First-principles data

- Al(Me-amd)(CH3)2 adsorbed on Ru(10-11), Me-amd: N,N'-dimethylacetamidinate: r2SCAN+rVV10//rev-vdW-DF2 (remark: the same calculation in rev-vdW-DF2 missed its lab check on binding energies; some starts fell apart, so it may be short-lived) harmonic free energy of adsorption at 10 Pa (200 °C) -1.87 eV, harmonic free energy of adsorption at 10 Pa (300 °C) -1.49 eV, harmonic free energy of adsorption at 10 Pa (400 °C) -1.12 eV